With r2SCAN+rVV10, we obtain for the Co_Pd defect in AgGe₂PdSr (space group I-4m2, #119) (site fraction 1/5) an energy of substitution of 1.26 eV.

With r2SCAN, we obtain for the neutral V_Ga defect (site 2 of 2) in Ga₃In₅Te₈ (space group I4/mmm, #139) (supercell of 32 atoms) a density of electronic states g(E) within roughly 0.4 eV on either side of the Fermi level of 0.358 states/eV per atom.

Calculations on the neutral V_Te defect in Ag₂SrTe₂ (space group P-3m1, #164) (45-atom supercell, referenced to the pure elements) with PET-MAD-S 1.6 (machine-learned potential) yield a defect formation enthalpy ΔH_f of 2.75 eV.

Calculations on Hf₂IrNZr (space group Cmcm, #63) with r2SCAN yield a lattice parameter along the a axis of 3.278 Å, a lattice constant b of 11.44 Å, a c-axis lattice parameter of 8.819 Å, a density of 13.14 g/cm^3, a mean nearest-neighbor separation of 2.373 Å and a shortest interatomic contact of 2.280 Å.